Computed values

RbKNiF6 (space group F-43m) / LDA / formation energy referenced to the Fm-3m phases of K2NiF6 and Rb2NiF6: 6.042 meV/atom